Relaxed structures from a DFT study of HI adsorbed on Rh(111) precovered with 11.9 F per nm²

They can include metastable forms and reference structures, such as a clean host or a free molecule. Learned potentials proposed many of the starting structures, and made any amorphous part.

A slab (F12HIRh64), relaxed in rev-vdW-DF2 with the first 32 atoms held:
78
Lattice="10.7803 0 0 -5.3901 9.336 0 0 0 22.5" pbc="T T F"
Rh 0 1.556 6
Rh 2.695 1.556 6
Rh 5.39 1.556 6
Rh 8.085 1.556 6
Rh -1.347 3.89 6
Rh 1.347 3.89 6
Rh 4.043 3.89 6
Rh 6.738 3.89 6
Rh -2.695 6.224 6
Rh 0 6.224 6
Rh 2.695 6.224 6
Rh 5.39 6.224 6
Rh -4.043 8.558 6
Rh -1.348 8.558 6
Rh 1.348 8.558 6
Rh 4.043 8.558 6
Rh 1.347 0.778 8.2
Rh 4.043 0.778 8.2
Rh 6.738 0.778 8.2
Rh 9.433 0.778 8.2
Rh 0 3.112 8.2
Rh 2.695 3.112 8.2
Rh 5.39 3.112 8.2
Rh 8.085 3.112 8.2
Rh -1.347 5.446 8.2
Rh 1.347 5.446 8.2
Rh 4.043 5.446 8.2
Rh 6.738 5.446 8.2
Rh -2.695 7.78 8.2
Rh 0 7.78 8.2
Rh 2.695 7.78 8.2
Rh 5.39 7.78 8.2
Rh 8.08 0.014 10.356
Rh 10.775 0.004 10.414
Rh 1.337 2.326 10.393
Rh 4.057 2.307 10.372
Rh 6.753 2.324 10.36
Rh 9.422 2.331 10.356
Rh -2.692 4.67 10.414
Rh -0.02 4.665 10.399
Rh 2.698 4.667 10.408
Rh 5.42 4.66 10.368
Rh -4.038 7.012 10.401
Rh -1.359 7.006 10.404
Rh 1.337 7.017 10.397
Rh 4.039 7.019 10.387
Rh -2.698 9.329 10.402
Rh -0.004 9.327 10.404
Rh 0.035 1.546 12.521
Rh 5.352 1.538 12.522
Rh 2.701 1.558 12.528
Rh 8.076 1.561 12.511
Rh -1.347 3.933 12.542
Rh 1.409 3.901 12.547
Rh 4.057 3.886 12.481
Rh 6.718 3.938 12.529
Rh -0.004 6.227 12.531
Rh 2.724 6.179 12.544
Rh 5.397 6.229 12.54
Rh 1.313 8.543 12.535
Rh 4.072 8.529 12.517
Rh -2.702 6.243 12.566
Rh -1.361 8.548 12.568
Rh -4.033 8.564 12.603
F 6.538 0.694 14.1
F 9.411 0.792 14.086
F 0.079 3.171 14.069
F 5.274 3.279 14.094
F 8.072 3.299 14.089
F 2.74 7.676 14.085
F 2.473 4.819 14.174
F 2.799 1.876 14.421
F 0.082 6.167 14.423
F -2.798 6.064 14.473
F -1.224 8.64 14.467
F 5.143 5.931 14.761
H 5.657 6.647 15.173
I -4.21 8.769 15.15

A slab (F12HIRh64), relaxed in rev-vdW-DF2 with the first 32 atoms held:
78
Lattice="10.7803 0 0 -5.3901 9.336 0 0 0 22.5" pbc="T T F"
Rh 0 1.556 6
Rh 2.695 1.556 6
Rh 5.39 1.556 6
Rh 8.085 1.556 6
Rh -1.347 3.89 6
Rh 1.347 3.89 6
Rh 4.043 3.89 6
Rh 6.738 3.89 6
Rh -2.695 6.224 6
Rh 0 6.224 6
Rh 2.695 6.224 6
Rh 5.39 6.224 6
Rh -4.043 8.558 6
Rh -1.348 8.558 6
Rh 1.348 8.558 6
Rh 4.043 8.558 6
Rh 1.347 0.778 8.2
Rh 4.043 0.778 8.2
Rh 6.738 0.778 8.2
Rh 9.433 0.778 8.2
Rh 0 3.112 8.2
Rh 2.695 3.112 8.2
Rh 5.39 3.112 8.2
Rh 8.085 3.112 8.2
Rh -1.347 5.446 8.2
Rh 1.347 5.446 8.2
Rh 4.043 5.446 8.2
Rh 6.738 5.446 8.2
Rh -2.695 7.78 8.2
Rh 0 7.78 8.2
Rh 2.695 7.78 8.2
Rh 5.39 7.78 8.2
Rh 0.004 0.001 10.355
Rh 5.42 0.01 10.415
Rh 8.104 -0.001 10.366
Rh 1.333 2.341 10.366
Rh 6.768 2.347 10.404
Rh 9.429 2.338 10.397
Rh 4.075 2.365 10.395
Rh -2.684 4.684 10.402
Rh -0.001 4.689 10.387
Rh 2.713 4.689 10.419
Rh 5.409 4.694 10.408
Rh -4.025 7.005 10.372
Rh -1.337 7.006 10.4
Rh 1.361 7.011 10.429
Rh 4.05 7.024 10.369
Rh -2.679 9.33 10.354
Rh 0.033 1.583 12.536
Rh 2.693 1.556 12.479
Rh 5.322 1.594 12.549
Rh 8.097 1.604 12.533
Rh 1.325 3.885 12.547
Rh 6.762 3.921 12.539
Rh -0.025 6.22 12.541
Rh 5.423 6.248 12.514
Rh -3.997 8.557 12.514
Rh -1.339 8.561 12.543
Rh 4.057 8.552 12.532
Rh -1.343 3.894 12.56
Rh 4.01 3.858 12.597
Rh -2.699 6.24 12.553
Rh 2.671 6.181 12.582
Rh 1.322 8.543 12.554
F 6.634 0.806 14.047
F 9.269 0.815 14.122
F 2.337 7.607 14.128
F 4.478 2.556 14.219
F 3.585 5.142 14.174
F 5.123 7.408 14.176
F 6.791 3.861 14.433
F 0.004 6.251 14.435
F -2.848 6.37 14.442
F -1.218 8.73 14.454
F 1.158 3.842 14.602
I 1.543 0.755 14.672
F -1.149 3.777 14.652
H -0.078 3.87 14.775

A slab (F12HIRh64), relaxed in rev-vdW-DF2 with the first 32 atoms held:
78
Lattice="10.7803 0 0 -5.3901 9.336 0 0 0 22.5" pbc="T T F"
Rh 0 1.556 6
Rh 2.695 1.556 6
Rh 5.39 1.556 6
Rh 8.085 1.556 6
Rh -1.347 3.89 6
Rh 1.347 3.89 6
Rh 4.043 3.89 6
Rh 6.738 3.89 6
Rh -2.695 6.224 6
Rh 0 6.224 6
Rh 2.695 6.224 6
Rh 5.39 6.224 6
Rh -4.043 8.558 6
Rh -1.348 8.558 6
Rh 1.348 8.558 6
Rh 4.043 8.558 6
Rh 1.347 0.778 8.2
Rh 4.043 0.778 8.2
Rh 6.738 0.778 8.2
Rh 9.433 0.778 8.2
Rh 0 3.112 8.2
Rh 2.695 3.112 8.2
Rh 5.39 3.112 8.2
Rh 8.085 3.112 8.2
Rh -1.347 5.446 8.2
Rh 1.347 5.446 8.2
Rh 4.043 5.446 8.2
Rh 6.738 5.446 8.2
Rh -2.695 7.78 8.2
Rh 0 7.78 8.2
Rh 2.695 7.78 8.2
Rh 5.39 7.78 8.2
Rh 2.695 0.004 10.426
Rh 10.759 0.005 10.382
Rh -1.347 2.344 10.391
Rh 1.356 2.347 10.417
Rh 4.04 2.33 10.378
Rh 6.735 2.333 10.367
Rh -2.686 4.674 10.373
Rh 0.009 4.673 10.428
Rh 2.693 4.667 10.376
Rh 5.376 4.67 10.362
Rh -4.036 7.001 10.353
Rh -1.323 7.001 10.411
Rh 1.358 6.996 10.385
Rh 4.042 7.006 10.371
Rh 0.023 9.32 10.4
Rh 2.7 9.33 10.416
Rh -0.018 1.568 12.527
Rh 5.398 1.557 12.528
Rh -1.406 3.882 12.534
Rh 4.087 3.895 12.544
Rh 6.746 3.886 12.514
Rh -2.708 6.231 12.526
Rh 2.751 6.203 12.515
Rh 5.411 6.202 12.51
Rh -4.072 8.548 12.504
Rh -1.401 8.571 12.549
Rh 2.681 1.517 12.569
Rh 8.068 1.604 12.554
Rh 1.307 3.902 12.589
Rh -0.019 6.178 12.583
Rh 1.397 8.592 12.555
Rh 4.032 8.594 12.592
F -0.037 7.794 14.049
F 2.579 3.005 14.099
F 5.496 8.111 14.142
F 3.051 0.197 14.194
F 0.628 5.041 14.192
F 2.669 8.636 14.197
F 0.039 1.554 14.426
F -1.633 3.909 14.421
F 2.909 6.123 14.425
F -2.706 6.491 14.43
F 5.488 1.439 14.565
F 7.782 1.76 14.683
I 5.536 4.671 14.69
H 6.759 1.567 14.783

A slab (F12HIRh64), relaxed in rev-vdW-DF2 with the first 32 atoms held:
78
Lattice="10.7803 0 0 -5.3901 9.336 0 0 0 22.5" pbc="T T F"
Rh 0 1.556 6
Rh 2.695 1.556 6
Rh 5.39 1.556 6
Rh 8.085 1.556 6
Rh -1.347 3.89 6
Rh 1.347 3.89 6
Rh 4.043 3.89 6
Rh 6.738 3.89 6
Rh -2.695 6.224 6
Rh 0 6.224 6
Rh 2.695 6.224 6
Rh 5.39 6.224 6
Rh -4.043 8.558 6
Rh -1.348 8.558 6
Rh 1.348 8.558 6
Rh 4.043 8.558 6
Rh 1.347 0.778 8.2
Rh 4.043 0.778 8.2
Rh 6.738 0.778 8.2
Rh 9.433 0.778 8.2
Rh 0 3.112 8.2
Rh 2.695 3.112 8.2
Rh 5.39 3.112 8.2
Rh 8.085 3.112 8.2
Rh -1.347 5.446 8.2
Rh 1.347 5.446 8.2
Rh 4.043 5.446 8.2
Rh 6.738 5.446 8.2
Rh -2.695 7.78 8.2
Rh 0 7.78 8.2
Rh 2.695 7.78 8.2
Rh 5.39 7.78 8.2
Rh 2.698 -0.001 10.409
Rh 8.089 0.002 10.415
Rh 1.337 2.349 10.397
Rh 6.742 2.344 10.402
Rh 9.421 2.337 10.404
Rh 4.039 2.351 10.388
Rh -0.004 4.658 10.402
Rh 2.69 4.682 10.356
Rh 5.385 4.672 10.414
Rh 8.083 4.661 10.402
Rh -1.333 6.975 10.372
Rh 1.363 6.993 10.36
Rh 4.032 6.999 10.355
Rh 6.728 6.994 10.394
Rh 0.03 9.329 10.367
Rh 5.371 9.334 10.399
Rh 2.723 1.511 12.544
Rh -0.003 1.56 12.531
Rh 5.397 1.562 12.541
Rh 1.313 3.877 12.536
Rh 4.072 3.862 12.516
Rh -2.688 6.226 12.529
Rh -0.037 6.206 12.52
Rh 2.687 6.229 12.511
Rh 5.425 6.215 12.521
Rh -3.98 8.569 12.547
Rh -1.332 8.553 12.48
Rh 1.327 8.607 12.531
Rh 4.043 8.601 12.542
Rh 8.078 1.575 12.566
Rh -1.361 3.881 12.568
Rh 6.747 3.897 12.603
F 2.742 3.011 14.085
F 1.142 5.365 14.1
F 4.021 5.462 14.086
F 5.469 7.84 14.069
F -0.113 7.968 14.098
F 2.684 7.964 14.088
F 2.465 0.156 14.174
F 0.08 1.501 14.423
F -2.587 6.546 14.421
F 7.986 1.396 14.472
F -1.225 3.973 14.467
F 5.127 1.277 14.76
H 5.612 2.016 15.172
I 6.572 4.1 15.151

A slab (F12HIRh64), relaxed in rev-vdW-DF2 with the first 32 atoms held:
78
Lattice="10.7803 0 0 -5.3901 9.336 0 0 0 22.5" pbc="T T F"
Rh 0 1.556 6
Rh 2.695 1.556 6
Rh 5.39 1.556 6
Rh 8.085 1.556 6
Rh -1.347 3.89 6
Rh 1.347 3.89 6
Rh 4.043 3.89 6
Rh 6.738 3.89 6
Rh -2.695 6.224 6
Rh 0 6.224 6
Rh 2.695 6.224 6
Rh 5.39 6.224 6
Rh -4.043 8.558 6
Rh -1.348 8.558 6
Rh 1.348 8.558 6
Rh 4.043 8.558 6
Rh 1.347 0.778 8.2
Rh 4.043 0.778 8.2
Rh 6.738 0.778 8.2
Rh 9.433 0.778 8.2
Rh 0 3.112 8.2
Rh 2.695 3.112 8.2
Rh 5.39 3.112 8.2
Rh 8.085 3.112 8.2
Rh -1.347 5.446 8.2
Rh 1.347 5.446 8.2
Rh 4.043 5.446 8.2
Rh 6.738 5.446 8.2
Rh -2.695 7.78 8.2
Rh 0 7.78 8.2
Rh 2.695 7.78 8.2
Rh 5.39 7.78 8.2
Rh 2.704 0.006 10.384
Rh 5.377 0.016 10.392
Rh 8.062 0.007 10.384
Rh 10.774 0.003 10.426
Rh 6.716 2.346 10.403
Rh 1.358 2.353 10.383
Rh 4.042 2.35 10.408
Rh 9.415 2.351 10.384
Rh -0.005 4.677 10.36
Rh 2.683 4.675 10.435
Rh 5.376 4.66 10.409
Rh 8.065 4.672 10.393
Rh -1.344 7 10.36
Rh 1.337 7.002 10.36
Rh 4.031 6.984 10.383
Rh 6.737 6.991 10.384
Rh -0.01 1.534 12.52
Rh 2.69 1.547 12.527
Rh -1.38 3.871 12.507
Rh -2.73 6.207 12.534
Rh -0.003 6.226 12.5
Rh 5.395 6.234 12.527
Rh -4.074 8.576 12.532
Rh -1.349 8.597 12.533
Rh 1.348 8.596 12.507
Rh 4.056 8.578 12.52
Rh 8.097 1.55 12.568
Rh 5.39 1.568 12.561
Rh 1.355 3.84 12.56
Rh 4.042 3.891 12.567
Rh 6.727 3.885 12.561
Rh 2.742 6.243 12.561
F -1.463 5.283 14.095
F 1.441 5.392 14.075
F -2.783 7.829 14.065
F 0.083 7.963 14.095
F 0.258 2.811 14.154
F 3.086 7.707 14.154
F 2.626 1.421 14.416
F 3.905 3.969 14.447
F 5.472 6.35 14.416
F 5.321 1.446 14.458
F 6.798 4.005 14.459
I 8.257 1.455 15.104
F -4.935 9.075 15.109
H 10.46 0.179 15.427

A slab (F12HIRh64), relaxed in rev-vdW-DF2 with the first 32 atoms held:
78
Lattice="10.7803 0 0 -5.3901 9.336 0 0 0 22.5" pbc="T T F"
Rh 0 1.556 6
Rh 2.695 1.556 6
Rh 5.39 1.556 6
Rh 8.085 1.556 6
Rh -1.347 3.89 6
Rh 1.347 3.89 6
Rh 4.043 3.89 6
Rh 6.738 3.89 6
Rh -2.695 6.224 6
Rh 0 6.224 6
Rh 2.695 6.224 6
Rh 5.39 6.224 6
Rh -4.043 8.558 6
Rh -1.348 8.558 6
Rh 1.348 8.558 6
Rh 4.043 8.558 6
Rh 1.347 0.778 8.2
Rh 4.043 0.778 8.2
Rh 6.738 0.778 8.2
Rh 9.433 0.778 8.2
Rh 0 3.112 8.2
Rh 2.695 3.112 8.2
Rh 5.39 3.112 8.2
Rh 8.085 3.112 8.2
Rh -1.347 5.446 8.2
Rh 1.347 5.446 8.2
Rh 4.043 5.446 8.2
Rh 6.738 5.446 8.2
Rh -2.695 7.78 8.2
Rh 0 7.78 8.2
Rh 2.695 7.78 8.2
Rh 5.39 7.78 8.2
Rh -0.006 0.01 10.346
Rh 1.336 2.333 10.348
Rh 2.678 0.01 10.382
Rh 5.373 0.001 10.42
Rh -1.341 2.33 10.358
Rh 4.019 2.322 10.353
Rh 6.731 2.321 10.429
Rh -2.687 4.68 10.429
Rh -0.001 4.673 10.407
Rh 2.682 4.661 10.402
Rh 5.379 4.675 10.416
Rh -4.043 7.028 10.354
Rh -1.357 7.017 10.419
Rh 1.339 7.007 10.39
Rh 4.043 7.017 10.402
Rh 2.691 9.333 10.407
Rh 8.071 1.516 12.545
Rh -0.003 1.558 12.486
Rh 2.69 1.565 12.49
Rh -1.318 3.923 12.548
Rh 1.342 3.933 12.527
Rh 4.021 3.921 12.515
Rh 6.737 3.891 12.489
Rh 5.353 6.227 12.516
Rh 1.352 8.538 12.55
Rh 4.003 8.54 12.529
Rh -4.053 8.558 12.49
Rh 5.399 1.526 12.555
Rh -2.664 6.232 12.555
Rh 0.021 6.233 12.55
Rh 2.705 6.218 12.604
Rh -1.313 8.539 12.578
F 9.175 0.624 14.131
F 1.352 0.771 14.073
F 5.392 3.104 14.093
F 8.123 3.096 14.078
F 2.754 3.212 14.113
F 0.012 3.432 14.136
F 6.744 5.454 14.094
F 5.318 7.678 14.115
F 4.379 0.605 14.153
F -2.376 7.58 14.153
F -0.044 6.195 14.478
F 1.357 8.62 14.476
I 2.734 6.193 15.255
H 4.164 5.395 15.47
